| Formula | Symmetry | Case | Functional | Remark | Shortest distance from Cl to its first shell of neighbours [Å] | Longest distance from Cl to its first shell of neighbours [Å] |
|---|---|---|---|---|---|---|
| monoclinic NaHClBr | Cm | +0.75% biaxial strain in the (100) plane | r²SCAN | doubtful: two programs disagree under PBEsol | 1.428 | 1.428 |
| monoclinic TaGaSeCl4 | C2 | - | r2SCAN+rVV10 | - | 2.349 | 2.364 |
| Ba3Sr3P3ICl2 | Cm | - | HSE06 | - | 3.339 | 3.526 |
| monoclinic Tl2ZrCl4IBr | Cm | - | r²SCAN | - | 2.462 | 2.466 |